Computed values

- film of InGaAs₂(100) [zincblende (110)] on Ba₂ZnO₃(010): r2SCAN+rVV10 with HSE06 band edges valence band offset of InGaAs₂ with respect to Ba₂ZnO₃ 0.809 eV, conduction band offset of InGaAs₂ with respect to Ba₂ZnO₃ -3.10 eV
- Fm-3m PbF2(110) on P21/c As2Se3(010): r2SCAN+rVV10 with HSE06 band edges valence band offset of PbF₂ with respect to As₂Se₃ -1.62 eV, conduction band offset of PbF₂ with respect to As₂Se₃ 1.85 eV
- F-43m CdS(110) on I-42d CuGaSe2(101): r2SCAN+rVV10 with HSE06 band edges valence band offset of CdS with respect to CuGaSe₂ -0.816 eV, conduction band offset of CdS with respect to CuGaSe₂ -0.0697 eV; vs measured: the interface of CdS with CuGaSe2: valence band offset 0.9 eV (in size, core-level XPS)
- film of strontium fluoride (110) on silver aluminum sulfide (103), fit 3: r2SCAN+rVV10 with HSE06 band edges valence band offset of SrF₂ with respect to AgAlS₂ -2.23 eV, conduction band offset of SrF₂ with respect to AgAlS₂ 3.64 eV
- film of silver bromide (100) on barium metaniobate (001): r2SCAN+rVV10 with HSE06 band edges valence band offset of AgBr with respect to BaNb₂O₆ 1.65 eV, conduction band offset of AgBr with respect to BaNb₂O₆ -0.747 eV
- film of potassium zinc fluoride (100) on lead zirconate (100), fit 3: r2SCAN+rVV10 with HSE06 band edges valence band offset of KZnF₃ with respect to PbZrO₃ -2.63 eV, conduction band offset of KZnF₃ with respect to PbZrO₃ 0.212 eV
- film of strontium oxide (100) on cadmium telluride (110): r2SCAN+rVV10 with HSE06 band edges valence band offset of SrO with respect to CdTe -1.08 eV, conduction band offset of SrO with respect to CdTe 2.40 eV
- film of tungsten disulfide (0001) on tin disulfide (0001): r2SCAN+rVV10 with HSE06 band edges valence band offset of WS₂ with respect to SnS₂ 1.82 eV, conduction band offset of WS₂ with respect to SnS₂ 1.04 eV
- film of barium fluoride (110) on xenon(110), fit 2: r2SCAN+rVV10 with HSE06 band edges valence band offset of BaF₂ with respect to Xe -0.419 eV, conduction band offset of BaF₂ with respect to Xe 1.45 eV
- film of zirconium silicate (100) on lead sulfide (110): r2SCAN+rVV10 with HSE06 band edges valence band offset of ZrSiO₄ with respect to PbS -3.63 eV, conduction band offset of ZrSiO₄ with respect to PbS 2.41 eV
- film of cadmium telluride (100) on Si₂CN₄(100): r2SCAN+rVV10 with HSE06 band edges valence band offset of CdTe with respect to Si₂CN₄ 1.39 eV, conduction band offset of CdTe with respect to Si₂CN₄ -3.09 eV
- film of thorium dioxide (110) on La₂TiO₅(001): r2SCAN+rVV10 with HSE06 band edges valence band offset of ThO₂ with respect to La₂TiO₅ 0.160 eV, conduction band offset of ThO₂ with respect to La₂TiO₅ 1.10 eV
- film of lead sulfide (100) on zinc telluride (100): r2SCAN+rVV10 with HSE06 band edges valence band offset of PbS with respect to ZnTe -0.173 eV, conduction band offset of PbS with respect to ZnTe -1.76 eV
- film of zinc telluride (110) on RbNdSe₂(10-14): r2SCAN+rVV10 with HSE06 band edges (remark: 4f levels left out) valence band offset of ZnTe with respect to RbNdSe₂ 0.667 eV, conduction band offset of ZnTe with respect to RbNdSe₂ 0.192 eV
- P63mc ZnO(0001)A on F-43m BAs(111)B: r2SCAN+rVV10 with HSE06 band edges valence band offset of ZnO with respect to BAs -2.20 eV, conduction band offset of ZnO with respect to BAs -1.44 eV
- Fm-3m RbF(100) on P4mm PbTiO3(100): r2SCAN+rVV10 with HSE06 band edges valence band offset of RbF with respect to PbTiO₃ -3.64 eV, conduction band offset of RbF with respect to PbTiO₃ 1.24 eV
- film of cubic cadmium selenide (110) on barium hexafluorotitanate (01-12): r2SCAN+rVV10 with HSE06 band edges valence band offset of CdSe with respect to BaTiF₆ 4.60 eV, conduction band offset of CdSe with respect to BaTiF₆ -0.643 eV
- P-6m2 GaSe(0001) on P-3m1 ZrSe2(0001): r2SCAN+rVV10 with HSE06 band edges valence band offset of GaSe with respect to ZrSe₂ 0.366 eV, conduction band offset of GaSe with respect to ZrSe₂ 1.30 eV
- film of potassium bromide (110) on magnesium stannide (110), fit 2: r2SCAN+rVV10 with HSE06 band edges valence band offset of KBr with respect to Mg₂Sn -4.64 eV, conduction band offset of KBr with respect to Mg₂Sn 0.835 eV
- film of hafnium oxide (001) [Pbca] on distrontium silicide (100): r2SCAN+rVV10 with HSE06 band edges valence band offset of HfO₂ with respect to Sr₂Si -5.08 eV, conduction band offset of HfO₂ with respect to Sr₂Si 0.142 eV
- film of rubidium bromide (100) on Ca₂ZnN₂(001): r2SCAN+rVV10 with HSE06 band edges valence band offset of RbBr with respect to Ca₂ZnN₂ -4.20 eV, conduction band offset of RbBr with respect to Ca₂ZnN₂ -0.442 eV
- P-3m1 MgBr2(0001) on Pnma PbBr2(001): r2SCAN+rVV10 with HSE06 band edges valence band offset of MgBr₂ with respect to PbBr₂ -1.01 eV, conduction band offset of MgBr₂ with respect to PbBr₂ 0.942 eV
- film of sodium oxide (110) on BaSiN₂(010): r2SCAN+rVV10 with HSE06 band edges valence band offset of Na₂O with respect to BaSiN₂ -1.55 eV, conduction band offset of Na₂O with respect to BaSiN₂ -2.10 eV
- Pmc21 InGaN2(100) [wurtzite (11-20)] on P63mc ZnO(11-20), fit 2: r2SCAN+rVV10 with HSE06 band edges valence band offset of InGaN₂ with respect to ZnO 1.01 eV, conduction band offset of InGaN₂ with respect to ZnO 0.0812 eV